Computed values

An O atom (bonded to 1 Ga and 2 Zn at 1.86 to 1.94 Å) in underdense amorphous InGaZnO₄ of density 4.75 g/cm³ (sample 5, generated by quenching, no defect introduced) was studied in HSE06 on r2SCAN geometries (remark: such values missed their lab check; a learned potential made the glass), where its ¹⁷O NMR quadrupolar coupling parameter C_Q equals 3.50 MHz.